First-principles data

Task: estimate the r2SCAN+rVV10 result for HPbSeCl [C2/m, #12] ((001) in-plane biaxial strain of +1.5%) (remark: without LO-TO splitting).
Answer: highest optical phonon frequency at Γ 2383 cm⁻¹

Task: estimate the r2SCAN+rVV10 result for Ag3Zn [I4/mmm, #139].
Answer: average volume per atom 16.2 Å3/atom